First-principles data

PET-OMat-S (machine-learned potential) run on HgCd7Se8 (P3m1) finished: B_0 = 44 GPa
WC run on GaIn2Lu (P4/mmm) finished: theoretical energy band gap = 0.00 eV